DFT results

We ran DFT (r2SCAN) on the perfect screw dislocation in GaSb (space group F-43m) (Burgers vector 1/2⟨110⟩, line along ⟨110⟩, core structure: glide set, reconstructed with a double period, dipole array with cores 21 Å apart) (remark: not checked against measurements) and found that its dislocation core energy per unit length (core radius rc = b) is 0.309 eV/Å, its E_core + Eel per unit length of dislocation is 0.640 eV/Å, its prelogarithmic energy factor is 0.307 eV/Å and its dislocation excess volume per unit length is 3.2 Å³/Å. We ran DFT (r2SCAN) on the perfect a-type screw dislocation in the basal plane of OZn (space group P6_3mc) (Burgers vector 1/3⟨11-20⟩, line along ⟨11-20⟩, core structure: shuffle set, in the middle of a six-membered ring, dipole array with cores 16 Å apart) (remark: not checked against measurements) and found that its dislocation core energy per unit length (core radius rc = b) is 0.353 eV/Å, its E_core + Eel per unit length of dislocation is 0.561 eV/Å, its prelogarithmic energy factor is 0.206 eV/Å and its dislocation excess volume per unit length is -0.9 Å³/Å.